We ran r²SCAN on monoclinic RbCO2N5 (space group Cc) and found that its frequency of the strongest IR mode is 1551 cm⁻¹, its highest infrared intensity among the vibrational modes is 352 km/mol, its total IR intensity is 1545 km/mol and its max. polar LO freq. is 1569 cm⁻¹.